crystal, system, method, remark, isotropic ⁶⁹Ga hyperfine coupling a [MHz], axial ⁶⁹Ga hyperfine coupling b (A∥ = a + 2b) [MHz]
wurtzite gallium mononitride, "Fe_i center, charge +2, spin 2, about Cs symmetry, nucleus: Ga with 4 N at 1.84 to 2.20 Å and 1 Fe at 2.31 Å, 2.31 Å from the atom with the most spin", DD-PBE0 on HSE06 geometries, the isotropic part lacks core polarization, -27.5, 0.47